1. zinc-blende InAs (space group F-43m), Si on As's site: r²SCAN+rVV10 with HSE06 band edges (remark: this method missed its lab check) highest stable charge state 0.00 e, lowest value of q among the stable charge states -1 e
2. beta-molybdenum disilicide (space group P6₂22), lithium interstitial: hybrid DFT (HSE06) (remark: a lower state may be missing; this method missed its lab check) highest stable charge state 1 e, lowest value of q among the stable charge states 0.00 e
3. α-arsenic tritelluride, ruthenium substitutional on arsenic, Wyckoff position 4i, 6-fold coordinated by Te, average bond length 2.87 Å: r²SCAN+rVV10 with HSE06 band edges (remark: a further charge may be stable; this method missed its lab check) highest stable charge state 0.00 e, lowest value of q among the stable charge states -1 e
4. cubic Al1 As4 In3 (space group P-43m), iron substitutional on aluminum, ordered alloy: r²SCAN+rVV10 with HSE06 band edges (remark: this method missed its lab check) highest stable charge state 0.00 e, lowest value of q among the stable charge states -1 e
5. wurtzite ZnO (space group P63mc), Bi on Zn's site: hybrid DFT (HSE06) (remark: a further charge may be stable) highest stable charge state 1 e, lowest value of q among the stable charge states 0.00 e
6. cubic yttria, zirconium substitutional on yttrium, at the 8a Wyckoff position with 6 O nearest neighbours, average distance 2.28 Å: DD-RSH-CAM (remark: a lower state may be missing; a further charge may be stable; this method missed its lab check) highest stable charge state 1 e
7. zinc-blende AlAs (space group F-43m), Si on As's site: DD-RSH-CAM (remark: a further charge may be stable; this method missed its lab check) highest stable charge state 0.00 e, lowest value of q among the stable charge states -1 e
8. ferroelectric orthorhombic zirconium dioxide, tantalum substitutional on zirconium: DD-RSH-CAM (remark: this method missed its lab check) highest stable charge state 1 e, lowest value of q among the stable charge states -1 e